A surface Pt atom (bonded to 9 Pt, and to I of the adsorbate; level with the adsorbate-free surface's top heavy atom; one of 6 alike) beside reacted SiH2I2 (split into SiH (on Pt), H (on Pt) and 2 × I (on Pt)) on Pt(111) (clean surface) (surface concentration Γ = 0.94 nm⁻²) was studied in r2SCAN on r2SCAN+rVV10 geometries (remark: other products may be lower), where its atoms-in-molecules (AIM) charge on Pt in the ground state equals -0.05 e, its net Bader charge of the core-ionized platinum atom, core-hole charge included equals 0.01 e and its initial-state Pt 4f7/2 CLS range over like atoms (max − min) equals 0.11 eV.